crystal; symmetry; method; result
PbAc₂Br₂; R3̄m; r2SCAN+rVV10; formation energy from the elements -1.59 eV per atom
Ag₂HgSiTe₂Se₂; C2; r2SCAN + spin-orbit coupling; "spin-splitting energy ΔE (VB) 60 meV; spin-splitting parameter α of the valence band 1.6 eV Å; CB spin splitting 15 meV; conduction-band spin-splitting coefficient α 0.82 eV Å"
Cu₄Zn₃; R3̄; DFT (r2SCAN); "ε_1 at 633 nm -17; absorptive part ε_2 of the complex permittivity for 633 nm light 1.8"
BaAuAlSn₂; I4mm; DFT (r2SCAN); "mean Bader atomic volume of barium 27.1 Å³; mean Bader atomic volume of gold 31.1 Å³; mean Bader atomic volume of aluminum 14.9 Å³; mean Bader atomic volume of tin 29.2 Å³"